At the SCAN level, a neutral native S interstitial in polydymite (Ni3S4) (28-atom cell, S-rich) (remark: doubtful: it includes the strain energy of another functional's geometry) shows a defect formation enthalpy ΔHf of 2.48 eV. At the r2SCAN+SOC level, a neutral Na monovacancy in NaCdSb in Pnma (24-atom cell, from the pure elements) (remark: doubtful: it includes the strain energy of another functional's geometry) shows a defect formation enthalpy ΔHf of 1.46 eV. At the PET-OMAD-S (machine-learned potential) level, a neutral C vacancy in TiMoC in P3m1 (27-atom cell, from the pure elements) shows a defect formation enthalpy ΔHf of 2.37 eV. At the optB88-vdW level, a neutral Ga vacancy (site 2 of 4) in Ga4TeSeS2 in P3m1 (32-atom cell, from the pure elements) (remark: doubtful: it includes the strain energy of another functional's geometry) shows a defect formation enthalpy ΔHf of 2.62 eV. At the LDA level, a neutral Si-on-Al antisite in AlNbCSi in R3m (28-atom cell, from the pure elements) (remark: doubtful: it includes the strain energy of another functional's geometry) shows a defect formation enthalpy ΔHf of 0.42 eV. At the SCAN level, a neutral Mo-on-Nb antisite in TaNb2MoAl12 in Pmmm (32-atom cell, from the pure elements) (remark: doubtful: it includes the strain energy of another functional's geometry) shows a defect formation enthalpy ΔHf of 0.80 eV. According to r²SCAN, a neutral Si monovacancy (next to 4 Si) in SnSi7 in P-43m (32-atom cell, Sn-rich) has a defect formation enthalpy ΔHf of 3.07 eV. At the SevenNet-l3i5 (machine-learned potential) level, a neutral Hg monovacancy in potarite (PdHg) in P4/mmm (32-atom cell, Pd-rich) shows a defect formation enthalpy ΔHf of 0.31 eV.